DFT results

[PET-OMat-S (machine-learned potential)] TiZr2NbSi4 (Pmm2): energy of formation = -0.48 eV/atom
[DFT-PBE] TiC (P63/mmc): energy of formation = -0.66 eV/atom; vs experiment: TiC (Fm-3m): formation enthalpy -183.7 kJ/mol (298 K, composition close to stoichiometric)